Crystal	Space group	System	Method	Remark	Root-mean-square displacement of atoms from their ideal lattice positions [Å]	Greatest principal strain in any simulation cell with respect to the perfect crystal of equal volume, uncertain by ≤2 points [%]
ZrN (zirconium mononitride)	Fm-3m	random distribution of Si on the Zr sublattice, 12% of Zr sites, equivalent to 5.8 per 100 total lattice sites	DFT-PBEsol	-	0.19	0.3
CaSi2 (calcium disilicide)	R-3m	random distribution of Si on the Ca sublattice, 18% of Ca sites, equivalent to 6.1 per 100 total lattice sites	DFT-PBEsol	many defects may have changed form on relaxing; not fully relaxed	0.34	1.1
CuAl2 (copper dialuminide)	I4/mcm	random distribution of Zr on the Al sublattice, 4% of Al sites, equivalent to 2.9 per 100 total lattice sites	DFT-PBEsol	many defects may have changed form on relaxing	0.22	0.9
Cu	Fm-3m	randomly placed As atoms on Cu sites, 12.0 per 100 lattice sites	DFT-PBEsol	-	0.10	0.4